Computed values

Crystal & Space group & Functional & Remark & m$_{spin}$(Tb) [Bohr magnetons] & experiment \\
\hline
hcp Tb & P6$_3$/mmc & r2SCAN0 & 4f moments left out & 0.44 & ordered moment 9.5 μB (hcp, for Tb, neutron diffraction) \\